| Formula | Case | Theory | Remark | Result |
|---|---|---|---|---|
| SiO₂-on-GaN heterostructure with (11̄00) substrate orientation | model's 64 Ga atoms bonded to four N in the GaN in a stack | PBEsol on HSE06 geometries | atoms' shifts narrowly missed their lab check; one small model of the interface | average Ga 2p binding-energy shift in the initial-state approximation, referenced to the mean of the gallium atoms inside the GaN 0.05 eV; minimum initial-state Ga 2p core-level shift relative to the mean line inside the GaN -0.13 eV; maximum Ga 2p BE shift in the initial-state approximation, referenced to the mean BE inside the GaN 0.55 eV |
| commensurately strained In₀.₅Al₀.₅As on (001) In₀.₅Ga₀.₅As | model's 24 Ga atoms bonded to four As in the In0.5Ga0.5As in a stack | PBEsol on HSE06 geometries | atoms' shifts narrowly missed their lab check; one small model of the interface; the alloy is an ordered stand-in | average Ga 2p binding-energy shift in the initial-state approximation, referenced to the mean of the gallium atoms inside the In₀.₅Ga₀.₅As 0.00 eV; minimum initial-state Ga 2p core-level shift relative to the mean line inside the In₀.₅Ga₀.₅As -0.01 eV; maximum Ga 2p BE shift in the initial-state approximation, referenced to the mean BE inside the In₀.₅Ga₀.₅As 0.01 eV |
| all-amorphous HfO₂-on-In₃GaZn₂O₈ stack | model's 5 Ga atoms bonded to five O in the amorphous In3GaZn2O8 in a stack | PBEsol on HSE06 geometries | atoms' shifts narrowly missed their lab check; one small model of the interface | mean initial-state Ga 2p core-level shift (CLS), referenced to the average BE inside the a-In₃GaZn₂O₈ 0.01 eV; minimum Ga 2p binding energy shift without final-state screening, measured from the average line inside the amorphous In₃GaZn₂O₈ -0.12 eV; maximum initial-state Ga 2p XPS chemical shift, measured from the mean peak position inside the amorphous In₃GaZn₂O₈ 0.15 eV |
| Si₃N₄/Al₀.₂₅Ga₀.₇₅N stack with interfaces on the polar Al₀.₂₅Ga₀.₇₅N faces | model's 54 Ga atoms bonded to four N in the Al0.25Ga0.75N in a stack | PBEsol on HSE06 geometries | atoms' shifts narrowly missed their lab check; one small model of the interface | average Ga 2p binding-energy shift in the initial-state approximation, referenced to the mean of the gallium atoms inside the Al₀.₂₅Ga₀.₇₅N 0.04 eV; minimum initial-state Ga 2p core-level shift relative to the mean line inside the Al₀.₂₅Ga₀.₇₅N -0.24 eV; maximum Ga 2p BE shift in the initial-state approximation, referenced to the mean BE inside the Al₀.₂₅Ga₀.₇₅N 0.67 eV |
| Al₂SiO₅-on-GaN heterostructure with (0001) substrate orientation | model's 14 Ga atoms bonded to three N and one O in the GaN in a stack | PBEsol on HSE06 geometries | atoms' shifts narrowly missed their lab check; one small model of the interface | average Ga 2p binding-energy shift in the initial-state approximation, referenced to the mean of the gallium atoms inside the GaN -0.05 eV; minimum initial-state Ga 2p core-level shift relative to the mean line inside the GaN -0.44 eV; maximum Ga 2p BE shift in the initial-state approximation, referenced to the mean BE inside the GaN 0.24 eV |
| all-amorphous Al₂O₃-on-InGaZnO₄ stack | model's 12 Ga atoms bonded to four O in the amorphous InGaZnO4 in a stack | PBEsol on HSE06 geometries | atoms' shifts narrowly missed their lab check; one small model of the interface | mean initial-state Ga 2p core-level shift (CLS), referenced to the average BE inside the a-InGaZnO₄ -0.03 eV; minimum Ga 2p binding energy shift without final-state screening, measured from the average line inside the amorphous InGaZnO₄ -0.84 eV; maximum initial-state Ga 2p XPS chemical shift, measured from the mean peak position inside the amorphous InGaZnO₄ 0.36 eV |